Calculated properties

r²SCAN run on Ti2CrIr (space group P4/mmm) finished: permittivity at 633 nm (ε1) = 7.9, permittivity at 633 nm (ε2) = 31
r2SCAN+U run on NaCo3(HAsO4)2(AsO4) (space group C2/c) finished: shear modulus = 42.2 GPa, Young's modulus = 112 GPa, Poisson ratio = 0.33, density = 4.41 g/cm³, hydrostatic bulk modulus = 106 GPa, universal anisotropy index = 0.40
r²SCAN run on Sc2Pd3Si4 (space group Cmce) finished: nearest neighbours (Pd–Si) = 2.42 Å, nearest neighbours (Sc–Si) = 2.84 Å
r²SCAN run on Ba4AgInO (space group Cmcm) finished: magnetisation = 0.010 T, spin polarisation at Fermi level = 27 %
r2SCAN+rVV10 run on C21H14F2O2 (space group P-1) finished: energy of formation = -0.16 eV per atom
r²SCAN run on NbPd6Ag (space group P4/mmm) finished: wavelength (dip in reflectance) = 420 nm, reflectance (dip in reflectance) = 62 %
r²SCAN run on Y2Pt5Cu5 (space group Pmmm) finished: electrons per atom (filled shells, Y 4d) = 2.0, band centre from the Fermi level (filled shells, Y 4d) = -3.17 eV, electrons per atom (filled shells, Pt 5d) = 9.1, band centre from the Fermi level (filled shells, Pt 5d) = -3.20 eV, electrons per atom (filled shells, Cu 3d) = 9.7, band centre from the Fermi level (filled shells, Cu 3d) = -2.77 eV
r2SCAN+U run on CsMnTiOF5 (space group Imma) finished: electron density of states mass = 10 m_e, effective density of conduction states at 300 K = 8.4e+20 per cm³, distance to the next conduction band of its spin = 0.00 eV, hole mass = 15 m_e, hole density of states mass = 10 m_e, effective density of valence states at 300 K = 8.2e+20 per cm³